KLiAgVO4 in I-4
functional: optB88-vdW
remark: doubtful: it includes the strain energy of another functional's geometry
enthalpy of mixing ΔH_mix from the I-42m end members KAg₂VO₄ and KLi₂VO₄: -20.78 meV per atom